DFT results

compound  system  functional  remark  result
phosphorus replacing silicon at the interface between TaSi$_{2}$(10$\bar{1}$0) and Si(001)  incorporated dose: 1.12x10^14 at/cm2  r2SCAN  an idealized interface; this method failed its lab check  electron barrier 0.43 eV; hole barrier 0.35 eV
tetragonal ZnSnAs$_{2}$(110)/cubic GaAs(110) stack  -  r2SCAN+rVV10  not checked against measurements  valence offset (film less substrate) 0.11 eV; conduction offset (film less substrate) -0.54 eV
Pnma CaZrO3(010) on P63mc MoN(10-10)  -  r2SCAN+rVV10  this method missed its lab check  electronic permittivity of the film along the normal 4.23
Y$_{3}$Si$_{5}$(0001)/Si(111), O interstitial at the interface  incorporated dose: 1.3x10^14 at/cm2  HSE06  another sort of site lies lower; an idealized interface; the same calculation in r2SCAN failed its lab check  energy relative to the main interface site (as an interstitial, in the interior of Si) 1.41 eV; energy relative to the main interface site (as an interstitial, in the interface) 0.00 eV; energy relative to the main interface site (as an interstitial, in the interior of Y3Si5) 0.99 eV